DFT results

At the r2SCAN level, ZnB₄S₇ in C2 shows a density ρ of 3.08 g/cm3, a decomposition energy (negative if stable) of 102 meV atom⁻¹ and an atomization energy per atom of 4.39 eV/atom.
At the r2SCAN+rVV10 level, Cd2AsP in P212121 shows a density ρ of 6.13 g/cm3, a decomposition energy (negative if stable) of 36 meV atom⁻¹ and an atomization energy per atom of 2.44 eV/atom.
Measurements on Li2Te (Fm-3m) find a density of 3.39 g/cm³ (fluorite, X-ray) and a cohesive energy of 2.97 eV per atom (heats of formation). According to r2SCAN, antifluorite Li2Te in Fm-3m has a density ρ of 3.40 g/cm3, a decomposition energy (negative if stable) of -254 meV atom⁻¹ and an atomization energy per atom of 3.00 eV/atom.
According to r2SCAN, Sc2TcCu in P4/mmm has a density ρ of 6.15 g/cm3, a decomposition energy (negative if stable) of 16 meV atom⁻¹, an atomization energy per atom of 4.80 eV/atom and a DOS at E_F of 0.67 per eV per atom.
According to r2SCAN, La2LuTh4N7 in P1 has a density ρ of 10.30 g/cm3, a decomposition energy (negative if stable) of 42 meV atom⁻¹, an atomization energy per atom of 6.68 eV/atom and a DOS at E_F of 0.33 per eV per atom.
At the r2SCAN level, Ni₂PaDyB₈ in I4/mmm shows a density ρ of 8.26 g/cm3 and a DOS at E_F of 0.449 per eV per atom.
According to r2SCAN, Tl₂HgPd in P4₂/mnm has a density ρ of 11.77 g/cm3, a decomposition energy (negative if stable) of 43 meV atom⁻¹, an atomization energy per atom of 2.28 eV/atom and a DOS at E_F of 0.53 per eV per atom.
At the r2SCAN+rVV10 level, SbAsTe3 in Pnma shows a density ρ of 6.08 g/cm3, a decomposition energy (negative if stable) of 11 meV atom⁻¹ and an atomization energy per atom of 2.73 eV/atom.
According to r2SCAN+rVV10, BiAgCa in P6₃mc has a density ρ of 7.57 g/cm3, a decomposition energy (negative if stable) of -25 meV atom⁻¹ and an atomization energy per atom of 3.29 eV/atom.
At the r2SCAN level, Ir₂HfB₂ in Cc shows a density ρ of 16.22 g/cm3, a decomposition energy (negative if stable) of 37 meV atom⁻¹ and an atomization energy per atom of 7.35 eV/atom.
At the r2SCAN+rVV10 level, GaLiGeSe₄ in I-4 shows a density ρ of 4.55 g/cm3, a decomposition energy (negative if stable) of 1 meV atom⁻¹ and an atomization energy per atom of 3.51 eV/atom.
According to rev-vdW-DF2, KSrLa3Te10 in I4mm has a density ρ of 6.08 g/cm3, a decomposition energy (negative if stable) of 22 meV atom⁻¹ and a DOS at E_F of 0.29 per eV per atom.
According to r2SCAN, YAg₂Zn₂As₃O₁₂ in I4₁/acd has a density ρ of 5.88 g/cm3, a decomposition energy (negative if stable) of 46 meV atom⁻¹ and an atomization energy per atom of 4.38 eV/atom.
At the r2SCAN level, RaSiI in I-42m (NM calculation) shows a density ρ of 4.89 g/cm3 and an atomization energy per atom of 3.63 eV/atom.
According to r2SCAN+U, AuCuTl₂O₂ in F222 has a density ρ of 9.50 g/cm3 and a decomposition energy (negative if stable) of 90 meV atom⁻¹.
At the r2SCAN+U level, NiCaF₅ in C2/c shows a density ρ of 3.37 g/cm3 and a decomposition energy (negative if stable) of -3 meV atom⁻¹.
According to r2SCAN, NdLa₂Te₃ in P-62m has a density ρ of 6.52 g/cm3, a decomposition energy (negative if stable) of 69 meV atom⁻¹ and a DOS at E_F of 0.37 per eV per atom.
At the r2SCAN level, WTa₂Ti in Fm-3m shows a density ρ of 14.41 g/cm3, an atomization energy per atom of 7.16 eV/atom and a DOS at E_F of 1.098 per eV per atom.
As measured, GeS (amorphous) has a density of 3.31 g/cm³ (freshly precipitated powder). According to rev-vdW-DF2, GeS (germanium monosulfide) in Cmcm has a density ρ of 4.29 g/cm3 and a decomposition energy (negative if stable) of 41 meV atom⁻¹.
According to r2SCAN, SnBi₂AgTlS₅ in R3m has a density ρ of 6.74 g/cm3, a decomposition energy (negative if stable) of 31 meV atom⁻¹ and an atomization energy per atom of 3.15 eV/atom.
According to r2SCAN+rVV10, B7O6N3 in Cm has a density ρ of 2.39 g/cm3, a decomposition energy (negative if stable) of 31 meV atom⁻¹ and an atomization energy per atom of 6.84 eV/atom.
According to r2SCAN+U, VMgSiO₄ in Pnma has a density ρ of 3.73 g/cm3 and a decomposition energy (negative if stable) of 2 meV atom⁻¹.
As measured, MoO2 (P21/c) has a density of 6470 kg/m³ (298 K) and a cohesive energy of 6.03 eV per atom (heats of formation). At the r2SCAN+rVV10 level, MoO₂ (molybdenum dioxide) in P6₃/mmc shows a density ρ of 6.35 g/cm3, a decomposition energy (negative if stable) of 86 meV atom⁻¹ and an atomization energy per atom of 5.97 eV/atom.
According to r2SCAN+rVV10, BiZn₂Sb₃ in P2₁2₁2₁ has a density ρ of 6.18 g/cm3 and an atomization energy per atom of 2.38 eV/atom.